CuInSeS in Cc / r²SCAN+D3(BJ) / mixing energy relative to CuInSe$_{2}$ and CuInS$_{2}$ in the I$\bar{4}$2d structure: 1.636 meV atom⁻¹